Simulation summary

Task: estimate the PET-MAD scaled to r²SCAN+rVV10, in a cluster expansion on structures that the potential relaxed and DFT didn't result for LiLaBiSb (P4/nmm, No. 129) (pair: Bi Sb) (remark: or higher).
Answer: complete disordering temperature (MLIP-based cluster expansion, scaled to DFT) 4000 K